First-principles data

Fe₂PCl (P4mm, no. 99) by rev-vdW-DF2 (remark: doubtful) → lattice constant a 3.608 Å, c-axis length 4.954 Å, ρ 4.587 g/cm³, ⟨d_NN⟩ 2.186 Å, mean interlayer distance 4.954 Å
rock-salt titanium carbide (Fm3̄m, no. 225), hafnium-on-titanium substitution (HfTi), substituted fraction x = 1/16 by DFT (PBE) → lattice constant a 4.359 Å, mean distance between the dopant and its 6 nearest neighbours 2.227 Å, relative variation of the volume per atom 1.606 %
Pb2Cd2SSe3 (Pm), Ga substituting for Cd (next to 1 S and 5 Se), 12.5% Ga by DFT (PBE) → lattice constant a 7.238 Å, b-axis lattice constant 4.192 Å, c-axis length 7.208 Å, mean distance between the dopant and its 6 nearest neighbours 2.818 Å, relative variation of the volume per atom -0.572 %
Bi₂Sb₂S₃Te₃, bromine-on-sulfur substitution (BrS) (next to 3 Sb) in a sheet, substituted fraction x = 1/6 by DFT (PBEsol) → lattice constant a 4.222 Å, b-axis lattice constant 7.101 Å, z_max − z_min of the atomic positions 7.320 Å, mean distance between the dopant and its 3 nearest neighbours 3.025 Å, relative variation of the area per atom 2.717 %
δ-Pd₂Al₃ (P3̄m1, no. 164), cadmium-on-aluminum substitution (CdAl) (6-fold site), substituted fraction x = 1/18 by r2SCAN meta-GGA → lattice constant a 4.237 Å, c-axis length 5.189 Å, mean distance between the dopant and its 6 nearest neighbours 2.671 Å, relative variation of the volume per atom 1.600 %
Sn2S3Se (Ima2), Sb substituting for Sn (next to 5 S and 1 Se), 1 in 8 by DFT (PBE) → lattice constant a 7.614 Å, b-axis lattice constant 10.65 Å, c-axis length 7.519 Å, mean distance between the dopant and its 6 nearest neighbours 2.687 Å, relative variation of the volume per atom 0.228 %
2H-tin disulfide, selenium-on-sulfur substitution (SeS), substituted fraction x = 1/18 by PBE+D3(BJ) → lattice constant a 3.673 Å, c-axis length 5.808 Å, mean distance between the dopant and its 3 nearest neighbours 2.690 Å, relative variation of the volume per atom 0.831 %
WMo3S6Se2 (P3m1), Br substituting for Se (next to 3 W), 1 in 6 by PBE+D3(BJ) → lattice constant a 3.175 Å, c-axis length 24.50 Å, mean distance between the dopant and its 3 nearest neighbours 2.619 Å, relative variation of the volume per atom -0.313 %
Sn3GeO8 (Immm), In substituting for Sn (site 1 of 2), 1 in 6 by DFT (PBEsol) → lattice constant a 6.290 Å, b-axis lattice constant 6.645 Å, c-axis length 6.705 Å, mean distance between the dopant and its 6 nearest neighbours 2.127 Å, relative variation of the volume per atom 1.434 %
ilmenite-type zinc metatitanate (R3̄, no. 148), scandium-on-titanium substitution (ScTi), substituted fraction x = 1/8 by DFT (PBE) → lattice constant a 5.148 Å, c-axis length 14.05 Å, mean distance between the dopant and its 6 nearest neighbours 2.114 Å, relative variation of the volume per atom 0.927 %
MgZn₂SeTe₂ (Imm2, no. 44) by DFT (PBEsol) → lattice constant a 4.253 Å, b-axis lattice constant 4.287 Å, c-axis length 18.12 Å, ρ 4.919 g/cm³, ⟨d_NN⟩ 2.574 Å, minimum distance between any two atoms 2.504 Å
TiMoPd₂Si₄ (P4/mmm, no. 123), gold-on-palladium substitution (AuPd) (next to 2 Pd, 8 Si and 4 Ti), substituted fraction x = 1/8 by DFT (PBEsol) → lattice constant a 4.125 Å, c-axis length 6.546 Å, mean distance between the dopant and its 14 nearest neighbours 2.862 Å, relative variation of the volume per atom 0.889 %
TiWAl₆ (Cmmm, no. 65) by r2SCAN meta-GGA → lattice constant a 5.362 Å, b-axis lattice constant 8.386 Å, c-axis length 5.368 Å
hcp Rh (P63/mmc) by DFT (PBEsol) → lattice constant a 2.691 Å, c-axis length 4.333 Å, ρ 12.58 g/cm³, ⟨d_NN⟩ 2.666 Å, minimum distance between any two atoms 2.666 Å [experimental value: Rh (cubic, Fm-3m): density 12.4 g/cm³]
low quartz (silica) by DFT (PBE) → lattice constant a 5.025 Å, c-axis length 5.519 Å, ρ 2.480 g/cm³, ⟨d_NN⟩ 1.636 Å, minimum distance between any two atoms 1.636 Å [experimental value: a = 4.913, c = 5.405 Å (α-quartz), density 2.65 g/cm³ (α-quartz (low quartz))]
CdSbS₂Br (C2/m, no. 12), bismuth-on-cadmium substitution (BiCd) (next to 4 Br and 2 S), substituted fraction x = 1/6 by r2SCAN meta-GGA → lattice constant a 13.01 Å, b-axis lattice constant 4.055 Å, c-axis length 9.936 Å, mean distance between the dopant and its 6 nearest neighbours 2.848 Å, relative variation of the volume per atom 3.523 %